1. Al2Zr5Sb in Fmmm: HSE density of states within about 0.4 eV of the Fermi level 0.791 states/eV per atom
2. AlSr3O in Pm-3m: LDA density of states within about 0.4 eV of the Fermi level 0.712 states/eV per atom
3. TiO in P-62m, Ce replacing Ti (6-fold site), 11.1% Ce substitution: HSE (remark: doubtful: the average over energy may be far from the value at the Fermi level itself, and can even change the other way) density of states within about 0.4 eV of the Fermi level 0.090 states/eV per atom
4. Al2Pt4ScY in P-6m2, Ge replacing Al, 1 out of 8: r2SCAN+rVV10 density of states within about 0.4 eV of the Fermi level 0.468 states/eV per atom
5. VTi3HfN5 in Cm: rVV10 density of states within about 0.4 eV of the Fermi level 0.427 states/eV per atom
6. CaGa3Al in I4mm: HSE density of states within about 0.4 eV of the Fermi level 0.184 states/eV per atom
7. Zr4N3 in P-1, Hf replacing Zr (5-fold site), 1 out of 16: HSE density of states within about 0.4 eV of the Fermi level 0.312 states/eV per atom
8. Al3Ta4 in P6/mmm, neutral Ta-on-Al antisite defect, 28-site supercell: r²SCAN density of states within about 0.4 eV of the Fermi level 0.644 states/eV per atom
9. AgSn5 in Fmmm: TM density of states within about 0.4 eV of the Fermi level 0.443 states/eV per atom
10. GaNi2Ca2C in Immm, neutral C vacancy, 24-site supercell: LDA density of states within about 0.4 eV of the Fermi level 0.496 states/eV per atom
11. AgAu4La2Ge3 in P-4m2, neutral Ge-on-Au antisite defect (site 2 of 3), 30-site supercell: r2SCAN-L density of states within about 0.4 eV of the Fermi level 0.404 states/eV per atom
12. WAl3 in Pmm2, Ta substituting for W, 1 in 8: HSE density of states within about 0.4 eV of the Fermi level 0.252 states/eV per atom
13. Cu2GeSe3 in P31m: HISS density of states within about 0.4 eV of the Fermi level 0.096 states/eV per atom
14. GaInMo2O8 in C2: GGA-PBEsol density of states within about 0.4 eV of the Fermi level 0.328 states/eV per atom, largest spin moment on one atom 0.522 μB
15. BiAg5Te6 in C2/m, neutral Te self-interstitial, 36-site supercell: rMS-RPBEl density of states within about 0.4 eV of the Fermi level 0.462 states/eV per atom
16. Ag4CuIn in P4/mmm, neutral Cu vacancy, 24-atom cell: GGA-PBEsol density of states within about 0.4 eV of the Fermi level 0.310 states/eV per atom
17. SnPdY in P31m: optB88-vdW density of states within about 0.4 eV of the Fermi level 0.420 states/eV per atom
18. hexagonal Mn3Sn in P63/mmc, Li substituting for Sn, 1 in 6: GGA-PBEsol density of states within about 0.4 eV of the Fermi level 1.321 states/eV per atom, spin polarisation near the Fermi level 38.15 %, largest spin moment on one atom 1.720 μB
19. InZn2LaMg in I-4m2, neutral Zn-on-Mg antisite defect, 25-site supercell: r2SCAN+SOC density of states within about 0.4 eV of the Fermi level 0.489 states/eV per atom
20. Mn2SrBaO5 in P4/mmm, Ni replacing Mn, 1 out of 8: GGA-PBEsol (remark: not the ground state) density of states within about 0.4 eV of the Fermi level 0.227 states/eV per atom, spin polarisation near the Fermi level 43.19 %, net spin moment of the cell 26.99 μB, largest spin moment on one atom 3.173 μB
21. Al7Cu3Ni4 in Amm2: GGA-PBEsol density of states within about 0.4 eV of the Fermi level 0.274 states/eV per atom
22. Cu4Nb5Si4 in I4/m, Ag replacing Cu, 1 out of 12: LDA density of states within about 0.4 eV of the Fermi level 0.350 states/eV per atom
23. La10Ge3As3 in P31m: HISS density of states within about 0.4 eV of the Fermi level 0.709 states/eV per atom
24. Pt3Al in I4/mcm, Cu substituting for Al, 1 in 8: r²SCAN density of states within about 0.4 eV of the Fermi level 0.604 states/eV per atom
25. Pt5Co3 in Cmmm: r²SCAN (remark: doubtful) density of states within about 0.4 eV of the Fermi level 0.743 states/eV per atom, spin polarisation near the Fermi level -39.44 %
26. Fe2CoPt2Ni3 in P4mm: GGA-PBEsol density of states within about 0.4 eV of the Fermi level 0.916 states/eV per atom, spin polarisation near the Fermi level -52.25 %, largest spin moment on one atom 2.979 μB
27. Nb2WMo in F-43m, neutral Nb-on-Mo antisite, 32-atom cell: SCAN density of states within about 0.4 eV of the Fermi level 0.689 states/eV per atom
28. AlIn2Te4 in I-42m: LDA density of states within about 0.4 eV of the Fermi level 0.271 states/eV per atom
29. VNb4C2N3 in Amm2, neutral vanadium vacancy, 50-site supercell: r²SCAN density of states within about 0.4 eV of the Fermi level 0.443 states/eV per atom
30. TiHf3C4 in C2/m, Zr replacing Ti, 1 out of 6: r²SCAN density of states within about 0.4 eV of the Fermi level 0.132 states/eV per atom
31. LiCu3MnSe4 in P-43m, neutral Li vacancy, 36-atom cell: r²SCAN density of states within about 0.4 eV of the Fermi level 0.514 states/eV per atom, spin polarisation near the Fermi level 59.70 %, net spin moment of the cell 11.01 μB, largest spin moment on one atom 3.645 μB
32. Cu3Si2 in R-3m, neutral Si-on-Cu antisite (next to 6 Cu and 6 Si), 35-atom cell: LDA density of states within about 0.4 eV of the Fermi level 0.270 states/eV per atom